Crystal, Space group, Functional, V/N [Å³ per atom]
Zr5Cu2Zn, I4/mmm, DFT-r2SCAN, 18.8